Calculated properties

PBEsol+DMFT run on Co4Fe2AlGa (space group P4/mmm), 1 + 1 superlattice finished: computed band gap = 0.00 eV